First-principles data

## loss of one O atom from adsorbed MoO2 to the Mo(321) surface, leaving MoO* and O*, at a silicon precoverage of 16.2 atoms per nm², lateral cell area: 1.11 nm²
harmonic transition-state theory on RPBE//rev-vdW-DF2 results
remark: the surface itself rearranges; the barrier may be far too high, as the path may not begin at the reactant's lowest pose; the saddle has no imaginary mode on a rigid slab
base-10 logarithm of the forward reaction rate constant in s⁻¹ at 200 °C: -0.7
base-10 logarithm of the forward reaction rate constant in s⁻¹ at 300 °C: 1.8
base-10 logarithm of the forward reaction rate constant in s⁻¹ at 400 °C: 3.5

## reaction Ru(C2H5)Cp(CO)2* + H* → RuCp(CO)2* + C2H6* on Ru(0001) precovered with 7.5 H per nm², lateral cell area: 1.59 nm²
harmonic transition-state theory on rev-vdW-DF2 results
remark: this method missed its lab check on clean surfaces' barriers; the path may rise further; only an estimate, as no saddle converged; may be too fast, as any rise to the separated fragments isn't counted
log10 of the forward rate coefficient in s⁻¹ per surface site at 200 °C, for unit coverages of the reactants: 1.5
log10 of the forward rate coefficient in s⁻¹ per surface site at 300 °C, for unit coverages of the reactants: 3.6
log10 of the forward rate coefficient in s⁻¹ per surface site at 400 °C, for unit coverages of the reactants: 5.1